We ran r²SCAN on WTeSe [P6₃mc] and found that its magnetization M is 0.0 μB/atom.

We ran HSE06 on TaCuO₃ [R3̄] and found that its magnetization M is 0.0 μB/atom.

We ran r²SCANh on ZrCa₄N₄ [I4/m] and found that its magnetization M is 0.0 μB/atom.

We ran r²SCAN on ordered Sr₀.₅Ca₀.₅O₂ [C2/m] and found that its magnetization M is 0.0 μB/atom.

We ran r²SCAN on AlCu₆Ni₁₀W [Pmm2] (remark: the magnetic order is undecided) and found that its magnetization M is 0.1 μB/atom.

We ran r²SCAN on Ir₂SmSi₂ [I4/mmm] (remark: 4f moments left out) and found that its magnetization M is 0.0 μB/atom.

We ran r²SCAN on Ir₁₂Ta₃Ge₂ [P2₁/m] and found that its magnetization M is 0.0 μB/atom.

We ran r²SCAN on lanthanum(III) molybdate [C2/c] and found that its magnetization M is 0.0 μB/atom.

When Sc₃FeNiLi₃O₈ [C2] is calculated with r²SCAN+U, the magnetization M is 0.0 μB/atom.

When GeAs₂O₇ [Pnn2] is calculated with r²SCAN+rVV10, the magnetization M is 0.0 μB/atom.

When Ta₂Te₂O₁₁ [P2₁/c] is calculated with r²SCAN, the magnetization M is 0.0 μB/atom.

We ran r²SCAN on Ta14Te7Se19 [R3] and found that its magnetization M is 0.0 μB/atom.